Calculations on a stack of Al-doped HfO2/SiO2 on Si(001) (interface 3, the second interface of SiO2 with HfO2) with HSE06 (remark: one small model of the interface; this method missed its lab check) yield a height of the valence band edge of amorphous SiO2 above that of amorphous HfO2 of -0.45 eV and a CB offset for electrons in a-SiO2 at the a-HfO2 barrier, E_C(a-HfO2) − E_C(a-SiO2) of -1.46 eV.